First-principles data

AgAsIn<sub>2</sub>Te<sub>2</sub> [No. 119] was studied in r²SCAN+rVV10, where its band gap pressure coefficient equals 60.8 meV/GPa, its calculated ∂E<sub>g</sub>/∂(ln V) equals -2.99 eV, its calculated slope of the minimum direct gap vs. ln(V/V<sub>0</sub>) equals -2.99 eV and its incompressibility K equals 49.2 GPa.